First-principles data

Calculations on substitutional B on the Al site next to substitutional Si on the Al site in wurtzite AlN (charge 0, spin 1/2, about C1 symmetry, nucleus: Al with 4 N at 1.88 to 1.94 Å and 1 B at 2.46 Å, 2.46 Å from the atom with the most spin) with DD-PBE0 on HSE06 geometries (remark: the isotropic part lacks core polarization) yield a ²⁷Al isotropic hyperfine coupling constant of -10.1 MHz and a ²⁷Al anisotropic hyperfine constant b (A∥ = a + 2b) of 6.37 MHz.